With GGA-PBEsol, we obtain for tetragonal ordered Sc0.5In0.5N [#141] (ε_biax = +0.75% in the (001) plane) a volume of 12.0 Å³/atom.